According to r2SCAN, RaBaO2 (P4/mmm, no. 123) has a net magnetic moment μ of 0.0 Bohr magnetons per atom.
According to r2SCAN+rVV10, Yb3Au2Te4 (F-43m) has a cell volume per atom of 28 Å^3/atom.
According to r2SCAN, a B2 YIn(110) slab (Pm-3m, no. 221) has a surface energy γ of 0.9 J/m^2.
At the HSE06 level, ScGaO2(OH)2 (Pm, no. 6) shows a calculated smallest direct band-gap energy Eg,dir of 5.69 eV.
At the PBEsol level, HfO2: polar orthorhombic HfO2 with 3 Si and 1 H added, and 3 Hf removed, in charge state −1, structure 4dce68 shows an energy relative to the initial configuration of -2.07 eV.
According to r2SCAN+rVV10, Be3Te2I2 (P-4m2, no. 115) has a net magnetic moment μ of 0.0 Bohr magnetons per atom.
At the r2SCAN level, CaBiO2I (Cmcm, no. 63) shows a volumetric mass density of 6.24 g/cc, an E_compound − E_competing phases of -82 meV per atom and a cohesive energy (E_coh) of 4.26 eV/atom.
According to r2SCAN+rVV10, SbO(AsO4) (C2/c) has an electron density-of-states effective mass of 0.44 mₑ, a minimum directional electron effective mass of 0.41 mₑ, an electron effective mass in the heaviest direction of 0.49 mₑ, an interband spacing to the next-higher band at the electron band edge of 2.44 eV, a hole DOS mass of 5.52 mₑ and a mh* along the lightest direction of 2.40 mₑ.
At the HSE06 defect energies with mass action level, niobium-doped WSe2 containing 40 mol% WS2, with a dopant concentration of 10^19.5 cm⁻³, grown at 700 °C and anion share 0.8 (remark: an upper limit) shows a common logarithm of the compensating charge per cubic centimetre of 12.
At the r2SCAN level, ZrTaC2 (R-3m, no. 166) shows an enthalpy of formation of -0.9 eV/atom.
At the r2SCAN level, Cu3Zn4S6 (P3m1, no. 156) shows a net magnetic moment μ of 0.0 Bohr magnetons per atom.
According to r2SCAN, Hf2ON2 (Ibca, no. 73) has a net magnetic moment μ of 0.0 Bohr magnetons per atom.
According to r2SCAN, a B1 lanthanum monosulfide(100) slab has an E_vac − EF of 2.1 eV. In experiments on LaS (phase not stated), the work function is 4.15 eV (1700 K, thermionic emission).
At the r2SCAN+D4 level, ThTeIF (P21/m) shows a cell volume per atom of 28 Å^3/atom.
At the r2SCAN level, Li4O(OH)2 (C2/m, no. 12) shows a calculated band-gap energy of 4.5 eV.
According to r2SCAN+rVV10, a Pt11Bi(001) slab (C2/m, no. 12) has an E_vac − EF of 4.4 eV.